Calculated properties

Crystal, Symmetry, Method, Remark, ΔH_mix relative to TeP2O6F2 (P-3) and TeP2O6Cl2 (P-3) [meV/atom]
ClFO6P2Te, "P3, #143", SevenNet-0+D3(BJ) (machine-learned potential), doubtful: the cell and its end members may not have kept one structure, 0.545